First-principles data

r2SCAN gives a (11$\bar{2}$0) slab of calcium lanthanum phosphide (CaLa$_2$P) (R$\bar{3}$m) (8.0 Å slab) a work function of 2.73 eV.

PBEsol gives a (100) film of CaAu2Si2 (about 11 Å thick, with Ni for the outermost Au) a work function of 4.05 eV.

optB88-vdW gives a (101) slab of Ca-Pd-Ag compound Ca$_5$Pd$_4$Ag (P4/mmm) (13.7 Å slab) a work function of 3.40 eV.

HSE06 predicts that the (11-20) surface of Ba3Ca (P-6m2) (8.4 Å film) (remark: doubtful: a label or description may not fit the structure that was computed) has a work function of 2.35 eV.

r2SCAN predicts that a (11$\bar{2}$0) slab of hafnium cobalt copper germanide (Hf$_2$CoCuGe$_2$) (P3m1) (4.1 Å slab) has a work function of 4.33 eV.

PBEsol gives a (110) slab of Ti-Au-In compound Ti$_5$AuIn$_4$ (P4/mmm) (8.3 Å slab) a work function of 4.14 eV.

As measured, In (I4/mmm) has a work function of 4.09 eV (polycrystal, photoelectric effect). HSE06 gives the In (001) surface (P4$_1$32) (6.0 Å slab) a work function of 3.96 eV.

PBEsol predicts that a (100) slab of Mn-Fe-Al compound MnFeAl (P4/nmm) (7.0 Å slab) has a work function of 3.85 eV.

HISS gives a slab model of the (010) surface of Y-Ni-Sn compound Y$_2$Ni$_2$Sn (t ≈ 11 Å, outermost Ni atoms replaced with Pt) a work function of 3.94 eV.

WC predicts that a (110) slab of Mn-Co-Al compound MnCo$_3$Al$_4$ (P4/mmm) (8.0 Å slab) has a work function of 4.69 eV.

r²SCAN+D3(BJ)-ATM predicts that a (10$\bar{1}$1) slab of Ag-Cu-In compound Ag$_3$CuIn$_3$ (P6$_3$/mmc) (7.6 Å slab) has a work function of 4.05 eV.

EV93 gives a (100) slab of La-Cu-Ga compound La$_2$Cu$_2$Ga (Immm) (6.4 Å slab) a work function of 2.63 eV.

rev-vdW-DF2 predicts that the (001) surface of TaMoB (Cmcm) (6.3 Å film) has a work function of 4.18 eV.

LDA predicts that the (100) surface of Zr3SnN (Cmcm) (3.4 Å film) has a work function of 3.15 eV.

r2SCAN gives the Co1 S1 Se1 (001) surface (P2$_1$3) (8.3 Å slab) a work function of 4.78 eV.

PBEsol predicts that a (10$\bar{1}$0) slab of Ca-Y-Cu compound CaY$_2$Cu$_6$ (P6/mmm) (6.3 Å slab) has a work function of 3.77 eV.

r²SCAN+SOC gives the (10-10) surface of Ti6SnSb2 (P-62m) (18.6 Å film) a work function of 3.87 eV.

r2SCAN predicts that the (100) surface of HfNiGe2 (Pmn21) (5.8 Å film) has a work function of 4.24 eV.

r²SCAN+rVV10 predicts that aluminum substituting for molybdenum (AlMo) in a sheet of niobium molybdenum sulfide (NbMoS$_4$) (biaxial strain ε$_∥$ = +4%, Al doping level 16.7%) has a work function of 6.22 eV.

HSE06 predicts that a (10$\bar{1}$0) slab of Ca-Ag-Zn-Ga compound CaAg$_4$ZnGa$_2$ (R$\bar{3}$m) (3.9 Å slab) (remark: doubtful) has a work function of 3.34 eV.

r2SCAN gives a (11$\bar{2}$0) slab of Hf-Au-Al compound HfAuAl (P6$_3$/mmc) (6.7 Å slab) a work function of 4.68 eV.

PBEsol gives a (100) slab of Ca-Mg-Zn-Al compound CaMgZn$_2$Al (I$\bar{4}$m2) (6.3 Å slab) a work function of 3.62 eV.

optB88-vdW gives a (110) slab of Ta-Rh-Al compound TaRh$_4$Al$_5$ (P4/mmm) (4.2 Å slab) a work function of 4.74 eV.

optB88-vdW predicts that the (110) surface of Ba3LaAg4 (P4/mmm) (11.1 Å film) has a work function of 1.49 eV.